Simulation summary

beta-BiPd, biaxially strained by -1.6% in the (100) plane | DFT (PBEsol) | largest Bi–ligand distance in the first coordination shell 3.151 Å | lattice strain perpendicular to the (100) planes 2.392 %
Al7 Co1 Ta4 (space group Imm2, no. 44) | MACE-MPA-0 (machine-learned potential) | min. optical phonon freq. at Γ (imag. as negative) 73.32 cm^-1
WMo3N4 (space group P3m1), P3m1 order with 12% unlike pairs | MACE-MPA-0 (machine-learned potential) | Hill shear modulus 213.8 GPa | VRH Young's modulus 551.0 GPa | highest Gamma-point phonon wavenumber of the calculated cell 623.4 cm^-1 | energy difference ΔE with respect to the P-3m1 ordered configuration 0.842 meV/atom
Ba2TiVS6 (space group P-3m1) | DFT-LDA | volume per atom 21 Å³/atom
Al3 In5 N8 (space group P3m1, no. 156), biaxially strained by -1.6% in the (0001) plane | DFT (PBE) | lattice parameter a 3.341 Å | lattice constant c 22.52 Å | theoretical density 5.853 g/cm^3 | mean nearest-neighbour (NN) spacing 2.005 Å | d_min(N–first shell) 1.875 Å | largest N–ligand distance in the first coordination shell 2.198 Å
La2Ni8AlGa (space group P-6m2) | DFT (PBEsol) | E_f -0.4 eV/atom
Na1 O4 W2 (space group Fd-3m, no. 227) | DFT (PBEsol) | volume per atom 12 Å³/atom
Hf1 S4 Ti1 (space group P-3m1, no. 164), biaxially strained by -2% in the (0001) plane | r²SCAN+D3(BJ) | strain-induced change in total energy 10.34 meV/atom | avg. in-plane stress (+ = tension) -3.933 GPa